Computed values

Formula  Case  Theory  Remark  ¹⁷O QCC (C_Q) [MHz]
a-InGaZnO4  O atom (bonded to 2 Ga and 1 Zn; 2.89 Å from the defect) at interstitial H (charge -1; as H on metal; nearest metals Zn at 1.7 Å, Zn at 1.8 Å, In at 2.2 Å, Zn at 2.5 Å and In at 3.2 Å)  HSE06 on r2SCAN geometries  such values missed their lab check; a learned potential made the glass; usually not the lowest form at this charge  3.80
amorphous gallium zinc oxide with an atomic Ga:Zn ratio of 1:1  O atom (bonded to 1 Ga and 2 Zn; 3.12 Å from the defect) at an O vacancy holding two H (charge 0; as two H on metals; the missing O was bonded to 2 Ga and 1 Zn; nearest metals Ga at 1.8 Å, Zn at 1.9 Å, Ga at 2.2 Å, Zn at 3.2 Å and Ga at 3.2 Å)  LAK on r2SCAN geometries  such values missed their lab check; a learned potential made the glass  4.90